First-principles data

formula  system  theory  remark  result
amorphous InGaZnO4 (a-InGaZnO4)  O atom (bonded to 1 In and 2 Ga; 4.00 Å from the defect) at interstitial H (charge +1; as a hydroxyl; nearest metals Zn at 2.5 Å, Zn at 2.5 Å, In at 2.6 Å, Zn at 2.7 Å and Ga at 3.1 Å)  DFT (r2SCAN)  such values missed their lab check; a learned potential made the glass; includes a lasting rearrangement of the glass  ¹⁷O quadrupolar coupling constant C_Q 5.01 MHz; EFG asymmetry parameter η 0.59
gas-phase ion-pair formation e⁻ + Ti(C5Me5)(OMe)3 → Ti(C5Me5)(OMe)2⁺ + OCH3⁻ + e⁻  -  PBE0-D3(BJ)//ωB97X-D3(BJ)  not checked against measurements  thermochemical threshold at 0 K 7.94 eV
gaseous BMe(SMe)  name: (methanethiolato)(methyl)boron  ωB97M-V//ωB97X-D3(BJ)  not checked against measurements  first adiabatic ionization energy 6.23 eV
organosilicate glass (SiCOH) with CH3/Si = 2/3 (Si27C18O45H54 model)  reaction Si-O + HBr → Si-Br + H-O of one molecule with one Si-O bond, at one 1.61 Å bond picked as typical, with the attacked Si bonded to 4 O, and the leaving O to 2 Si at an angle of 145° to the bond  rev-vdW-DF2 on r2SCAN+rVV10 geometries  barely checked against measurements; the glass is a bond-switching model; probably about 0.2 eV too low, to judge by coupled cluster on molecules  ETS (vs. free gas + empty glass) 1.18 eV; energy barrier relative to the most stable pre-reaction complex at the bond 1.57 eV